First-principles data

Crystal & Symmetry & Method & Energy of formation [eV per atom] \\
\hline
barium tellurate & Pbcn & r2SCAN & -1.97 \\